## ZrO₂ in the tetragonal P42/nmc structure with La replacing 6.25% of the cations, charge-balanced by vacancies on 1.56% of the O sites, coherent with the (111) plane of the polar phase at +2% biaxial strain, in its own most stable orientation, one SQS supercell (Zr₃₀La₂O₆₃)
r²SCAN+rVV10 results
remark: the tetragonal cell is distorted, and is tetragonal only on average
V per cation: 34.92 Å³
(σxx + σyy)/2 with z along the plane normal, tensile positive: 3.6 GPa

## aluminum- and yttrium-doped Pca2_1 Hf₀.₅Zr₀.₅O₂ with the two dopants on 3.12% and 3.12% of the cation sites respectively and 1.56% of the O sites vacant for charge compensation, σ = 0, one Hf₁₅Zr₁₅AlYO₆₃ SQS supercell, coherent polarization reversal with polar/spacer layer exchange
r²SCAN+rVV10 results
remark: another path to the same state is lower
transition-state cell volume normalized per cation site: 36.16 Å³
calculated electronic band gap (at the transition state): 4.28 eV

## HfO₂ in the tetragonal P42/nmc structure with Y replacing 6.25% of the cations, charge-balanced by vacancies on 1.56% of the O sites, coherent with the (001) plane of the polar phase at +3% biaxial strain, in its own most stable orientation, one SQS supercell (Hf₃₀Y₂O₆₃)
r²SCAN+rVV10 results
remark: the tetragonal cell is distorted, and is tetragonal only on average
V per cation: 35.27 Å³
(σxx + σyy)/2 with z along the plane normal, tensile positive: 5.8 GPa

## polar orthorhombic (Pca21) Hf0.25Zr0.75O2 with uncompensated vacancies on 1.56% of the O sites, stress-free, one quasi-random Zr24Hf8O63 cell, uniform polarization reversal through the tetragonal structure
r²SCAN+rVV10 results
transition-state cell volume normalized per cation site: 33.72 Å³
calculated electronic band gap (at the transition state): 1.64 eV

## polar orthorhombic ZrO₂ (space group 29) with a cation-site Ti fraction of 12.5%, (001)-oriented film at +2% biaxial strain, single Zr₂₈Ti₄O₆₄ special quasirandom structure
r²SCAN+rVV10 results
remark: the polar phase is strongly distorted
V per cation: 34.45 Å³
d_polar, anion average, referenced to fluorite sites: 0.195 Å
(σxx + σyy)/2 with z along the plane normal, tensile positive: 5.6 GPa

## Ca-doped t-ZrO₂ (P42/nmc) with 3.12% cation substitution, 1.56% charge-compensating and 1.56% uncompensated O vacancies per O site, no applied stress, one SQS realization with cell contents Zr₃₁CaO₆₂
r²SCAN+rVV10 results
V per cation: 33.56 Å³

## zinc- and molybdenum-codoped wurtzite AlN, with 6.25% and 2.08% of cation sites occupied, respectively, no applied stress, one SQS realization with cell contents Al₄₄Zn₃MoN₄₈
r²SCAN+rVV10 results
V per cation: 21.07 Å³
lattice parameter ratio c/a: 1.599
average internal structural parameter u: 0.3826

## scandium-doped wurtzite AlN (33.3% of cation sites), (0001) epitaxial film, biaxial strain of -3%, alloy modelled by one Al₃₂Sc₁₆N₄₈ SQS, spatially uniform P reversal passing through hexagonal BN-like layers
r²SCAN+rVV10 results
transition-state cell volume normalized per cation site: 20.16 Å³
c/a ratio at the saddle point: 1.470
calculated electronic band gap (at the transition state): 1.88 eV

## polar orthorhombic (Pca21) ZrO2 with Ca on 3.12% of the cation sites and compensating vacancies on 1.56% of the O sites, (111) film at -1% biaxial strain, one quasi-random Zr31CaO63 cell, uniform polarization reversal through the tetragonal structure
r²SCAN+rVV10 results
transition-state cell volume normalized per cation site: 33.79 Å³
calculated electronic band gap (at the transition state): 4.17 eV

## polar orthorhombic (Pca21) ZrO2 with Y on 12.5% of the cation sites and F on 6.25% of the anion sites, stress-free, one quasi-random Zr28Y4O60F4 cell, uniform polarization reversal through the tetragonal structure
r²SCAN+rVV10 results
remark: the tetragonal structure is distorted
transition-state cell volume normalized per cation site: 34.73 Å³
calculated electronic band gap (at the transition state): 4.49 eV

## Sc-doped polar orthorhombic ZrO₂ (Pca2₁) with Sc on 6.25% of cation sites and charge-compensating vacancies on 1.56% of O sites, (111) film, -2% biaxial strain, Zr₃₀Sc₂O₆₃ SQS cell, homogeneous polarization switching via Pbcm with O crossing the cation planes
r²SCAN+rVV10 results
transition-state cell volume normalized per cation site: 32.59 Å³
calculated electronic band gap (at the transition state): 3.56 eV

## antipolar orthorhombic (Pbca) HfO2 with Zr on 50% of the cation sites, with the dopants filling adjacent cation planes in turn, normal to the polar phase's a axis, Hf₁₆Zr₁₆O₆₄ cell at its equilibrium lattice parameters
r²SCAN+rVV10 results
V per cation: 33.25 Å³

## Hf₀.₅Zr₀.₅O₂ in the antipolar Pbca structure, dual-substituted on the cation sublattice with 12.5% Y and 12.5% Ta, no applied stress, one SQS realization with cell contents Hf₁₂Zr₁₂Y₄Ta₄O₆₄
r²SCAN+rVV10 results
V per cation: 33.55 Å³

## wurtzite Al₀.₆₇Sc₀.₃₃N with substitutional Mg on 6.25% of cations, charge-compensated by N vacancies on 2.08% of the N sublattice, no applied stress, one SQS realization with cell contents Al₂₉Sc₁₆Mg₃N₄₇
r²SCAN+rVV10 results
V per cation: 23.34 Å³
lattice parameter ratio c/a: 1.514
average internal structural parameter u: 0.4007

## layered hexagonal ZnO doped with 33.3 cat% Mg, held flat, εxx = εyy = -3% referred to the wurtzite phase's (0001) plane, one SQS realization, Zn₃₂Mg₁₆O₄₈
r²SCAN+rVV10 results
V per cation: 23.39 Å³
lattice parameter ratio c/a: 1.742
(σxx + σyy)/2 with z along the plane normal, tensile positive: -13.2 GPa

## polar orthorhombic (Pca21) ZrO₂ with Sc on 12.5% of the cation sites and Ta on 12.5% of the cation sites, 0 GPa, one Zr₂₄Sc₄Ta₄O₆₄ quasirandom supercell, spatially uniform +P to −P switching, cross-plane oxygen motion through Pbcm
r²SCAN+rVV10 results
transition-state cell volume normalized per cation site: 32.60 Å³
calculated electronic band gap (at the transition state): 3.99 eV

## calcium- and silicon-codoped wurtzite Al₀.₆₇Sc₀.₃₃N, with 2.08% and 2.08% of cation sites occupied, respectively, no applied stress, one SQS realization with cell contents Al₃₀Sc₁₆SiCaN₄₈
r²SCAN+rVV10 results
V per cation: 23.19 Å³
lattice parameter ratio c/a: 1.531
average internal structural parameter u: 0.3950

## Hf₀.₅Zr₀.₅O₂ in the tetragonal P42/nmc structure with Ca replacing 3.12% of the cations, charge-balanced by vacancies on 1.56% of the O sites, coherent with the (001) plane of the polar phase at -1% biaxial strain, in its own most stable orientation, one SQS supercell (Zr₁₆Hf₁₅CaO₆₃)
r²SCAN+rVV10 results
V per cation: 33.07 Å³
(σxx + σyy)/2 with z along the plane normal, tensile positive: -3.2 GPa

## layered hexagonal (held flat) Al0.83Sc0.17N with La on 2.08% of the cation sites, stress-free, one quasi-random Al39Sc8LaN48 cell
r²SCAN+rVV10 results
V per cation: 21.07 Å³
lattice parameter ratio c/a: 1.259

## wurtzite Al0.67Sc0.33N with La on 8.33% of the cation sites, (0001) film at +1% biaxial strain, one quasi-random Al28Sc16La4N48 cell
r²SCAN+rVV10 results
V per cation: 24.67 Å³
lattice parameter ratio c/a: 1.499
average internal structural parameter u: 0.4018
(σxx + σyy)/2 with z along the plane normal, tensile positive: 2.5 GPa

## zb-AlN:Sc with Sc on 41.7% of cation sites, no applied stress, one SQS realization with cell contents Al₂₈Sc₂₀N₄₈
r²SCAN+rVV10 results
V per cation: 23.90 Å³

## lanthanum-doped HfO₂, monoclinic P21/c polymorph, 6.25% cation-site substitution, 1.56% of O sites vacant as compensation, coherent with the (001) plane of the polar phase at -1% biaxial strain, in its own most stable orientation, one SQS supercell (Hf₃₀La₂O₆₃)
r²SCAN+rVV10 results
V per cation: 34.15 Å³
(σxx + σyy)/2 with z along the plane normal, tensile positive: -5.0 GPa

## wurtzite ZnO with In on 4.17% of the cation sites and compensating vacancies on 2.08% of the cation sites, stress-free, one quasi-random Zn45In2O48 cell, uniform polarization reversal through the layered hexagonal structure
r²SCAN+rVV10 results
transition-state cell volume normalized per cation site: 22.66 Å³
c/a ratio at the saddle point: 1.301
calculated electronic band gap (at the transition state): 1.24 eV

## wurtzite GaN with B on 16.7% of the cation sites, stress-free, one quasi-random Ga40B8N48 cell, uniform polarization reversal through the layered hexagonal structure
r²SCAN+rVV10 results
transition-state cell volume normalized per cation site: 21.74 Å³
c/a ratio at the saddle point: 1.650
calculated electronic band gap (at the transition state): 1.98 eV